formula  space group  system  expt.  functional  remark  result
Nb2Pt  I4/mcm  -0.8% biaxial strain in the (001) plane  -  PET-MAD-S 1.6 (machine-learned potential)  -  energy relative to the unstrained cell 2.407 meV/atom; mean in-plane stress, positive in tension -2.668 GPa
Cu5NiSn3Sb3  R3  -  -  TPSS  doubtful: it includes the strain energy of another functional's geometry  formation energy -0.05 eV per atom
TiRhSi  P63/mmc  -  -  PBEsol  -  elastic constant C33 269.6 GPa; elastic constant C44 41.12 GPa; Drude plasma energy (mean over directions) 5.808 eV; Drude plasma energy (in the basal plane) 4.240 eV; Drude plasma energy (along c) 8.077 eV; resistivity times mean free path, ρλ (mean over directions) 7.898 10⁻¹⁶ Ω m²
Ca₂MgSe₃  Cc  -  -  PBEsol  -  mean electron effective mass 0.27 electron masses
ScGaN2  P2/m  +1.2% biaxial strain in the (100) plane  -  HSE06  -  calculated smallest direct gap 2.395 eV; energy relative to the unstrained cell 4.189 meV/atom; mean in-plane stress, positive in tension 5.277 GPa
PtPdSe₄  P2₁/c  +1.5% equibiaxial strain in (001)  -  r2SCAN+rVV10  -  volume 22.6 Å³ per atom
1T-platinum(IV) sulfide  P3̄m1  -  -  rVV10  -  lowest optical phonon at the zone centre (negative if imaginary) 275.0 cm⁻¹
ZrCo3B  Pm-3m  on the lattice of ZrRh3B  -  PBEsol  -  lowest optical phonon at the zone centre (negative if imaginary) 96.09 cm⁻¹
W2GaC  P63/mmc  -  -  r2SCAN  -  volume 13.2 Å³ per atom
Cu₃AgCl₄  I4̄2m  -1.6% equibiaxial strain in (001)  -  HSEsol  without LO-TO splitting  highest zone-center phonon frequency 247 cm⁻¹
In₃Ga₂Al₂P₇  R3m  -  -  HSE06  -  calculated band gap 1.78 eV
WN  Pm-3m  -  WN (hexagonal, P-6m2): density 15940 kg/m³  r2SCAN  -  lattice constant a 4.101 Å; density 14.29 g/cm³; mean distance to the nearest neighbour 2.050 Å; shortest distance from W to its first shell of neighbours 2.050 Å; longest distance from W to its first shell of neighbours 2.050 Å